B2 TiCo [Pm-3m]
functional: vdW-DF
density of states within about 0.2 eV of the Fermi energy: 1.063 states/eV per atom
average electron speed at the Fermi level: 3.102 10⁵ m/s
spin polarisation near the Fermi level: 21.33 %
maximum spin magnetic moment on a single atom: 0.760 μB

SrPdCdGa2 [P4/nmm], (110) surface, 4.4 Å film
functional: DFT-PBEsol
remark: doubtful
density of states within about 0.2 eV of the Fermi energy: 0.715 states/eV per atom

LaBC [I4mm]
functional: DFT-r2SCAN
density of states within about 0.2 eV of the Fermi energy: 0.414 states/eV per atom
average electron speed at the Fermi level: 2.339 10⁵ m/s

Ag₂Cu₃Al₅ [C2/m]
functional: DFT-PBEsol
density of states within about 0.2 eV of the Fermi energy: 0.216 states/eV per atom

tetragonal SnO
functional: DFT (LDA)
density of states within about 0.2 eV of the Fermi energy: 0.053 states/eV per atom

Pd4S [P-421c]
functional: DFT-PBE
density of states within about 0.2 eV of the Fermi energy: 0.552 states/eV per atom

Si₄C₃Ge (010) [Cm], 4.8 Å thick layer
functional: DFT-r2SCAN
density of states within about 0.2 eV of the Fermi energy: 0.252 states/eV per atom

beta-NiS
functional: DFT (LDA)
density of states within about 0.2 eV of the Fermi energy: 0.451 states/eV per atom

MnP-type PdGe (100), 11.4 Å thick layer
functional: DFT-PBE
density of states within about 0.2 eV of the Fermi energy: 0.392 states/eV per atom

SnCuO₂ [P4mm], two-dimensional crystal, N = 2 layers
functional: r2SCAN+D3(BJ)
remark: doubtful
density of states within about 0.2 eV of the Fermi energy: 0.219 states/eV per atom

TiMo (100) [Cmmm], 11.1 Å thick layer
functional: optB86b-vdW
density of states within about 0.2 eV of the Fermi energy: 1.380 states/eV per atom

NbMo, film with its surfaces parallel to the (100) planes, t ≈ 8 Å, outermost Mo atoms replaced with Ta
functional: WC
remark: doubtful
density of states within about 0.2 eV of the Fermi energy: 1.004 states/eV per atom

FePtGa2 [P4/mmm]
functional: DFT-PBEsol
remark: doubtful
density of states within about 0.2 eV of the Fermi energy: 0.309 states/eV per atom
polycrystalline Young's modulus (Hill): 151.8 GPa

Zr₂S₂SeTe [Pm], two-dimensional crystal, N = 3 layers
functional: DFT (LDA)
remark: doubtful
density of states within about 0.2 eV of the Fermi energy: 0.144 states/eV per atom

VNiSi (110) [F-43m], 5.7 Å thick layer
functional: DFT-PBEsol
remark: doubtful
density of states within about 0.2 eV of the Fermi energy: 0.567 states/eV per atom
spin polarisation near the Fermi level: -10.35 %

ZrTiVN₃ (11-20) [P3m1], 4.6 Å thick layer
functional: DFT-PBEsol
density of states within about 0.2 eV of the Fermi energy: 0.706 states/eV per atom

FeB-type LaSi (001), 8.9 Å thick layer
functional: PBE+D3
density of states within about 0.2 eV of the Fermi energy: 0.896 states/eV per atom

CoNi₃Si₄, film with its surfaces parallel to the (100) planes, ~8 Å thick, indexed on the ordered crystal's axes, outermost Si replaced by Sn
functional: RPBE
density of states within about 0.2 eV of the Fermi energy: 0.402 states/eV per atom

rock-salt InN (110), 8.2 Å thick layer
functional: revPBE
density of states within about 0.2 eV of the Fermi energy: 0.233 states/eV per atom

fcc Co (001), 5.2 Å thick layer
functional: revPBE
density of states within about 0.2 eV of the Fermi energy: 1.428 states/eV per atom
spin polarisation near the Fermi level: -79.25 %
maximum spin magnetic moment on a single atom: 1.855 μB

MnP-type NiGe
functional: revPBE
density of states within about 0.2 eV of the Fermi energy: 0.275 states/eV per atom

InAl2BSb4 [R3m]
functional: DFT-r2SCAN
density of states within about 0.2 eV of the Fermi energy: 0.052 states/eV per atom

TiGaSb (100) [Fdd2], 6.6 Å thick layer
functional: DFT-PBE
density of states within about 0.2 eV of the Fermi energy: 0.886 states/eV per atom

rock-salt ZrN (110) [Fm-3m], 16.3 Å thick layer
functional: DFT-PBE
density of states within about 0.2 eV of the Fermi energy: 0.411 states/eV per atom

alpha-CeIr₂Si₂ (100), 6.1 Å thick layer
functional: DFT-PBEsol
density of states within about 0.2 eV of the Fermi energy: 1.744 states/eV per atom

TaNbS₄ [P2/m], two-dimensional crystal, thickness 1 layer
functional: RPBE
density of states within about 0.2 eV of the Fermi energy: 0.489 states/eV per atom

NbMo2 [P-3m1], (10-10) surface, 7.9 Å film
functional: DFT-PBE
remark: doubtful: the cells may differ in a second way, such as a distortion that only some of them made, so their differences needn't come from the stated change
density of states within about 0.2 eV of the Fermi energy: 0.967 states/eV per atom

PtNiZn₂, film with its surfaces parallel to the (110) planes, ~9 Å thick ({101} of the parent tetragonal lattice), outermost Ni replaced by Pd
functional: DFT-PBE
remark: doubtful
density of states within about 0.2 eV of the Fermi energy: 0.321 states/eV per atom

Au3CuIn2 [P4mm]
functional: DFT-PBEsol
density of states within about 0.2 eV of the Fermi energy: 0.308 states/eV per atom

PdNiSi [P-62m]
functional: DFT-r2SCAN
density of states within about 0.2 eV of the Fermi energy: 0.239 states/eV per atom

FeCoSi₄ (11-20) [R-3m], 7.6 Å thick layer
functional: DFT-PBEsol
remark: doubtful
density of states within about 0.2 eV of the Fermi energy: 0.640 states/eV per atom

TiCo₂Al (110) [P4/mmm], 6.2 Å thick layer
functional: DFT-PBEsol
density of states within about 0.2 eV of the Fermi energy: 0.578 states/eV per atom